| Crystal | System | Theory | Energy of the optimised, rearranged cation relative to the vertically ionised molecule [eV] | Change in anion energy upon geometry optimization from the neutral structure [eV] |
|---|---|---|---|---|
| gaseous TiCl3(dmae) | name: trichloro(2-dimethylaminoethoxo)titanium | ωB97M-V//ωB97X-D3(BJ) | -1.88 | -0.56 |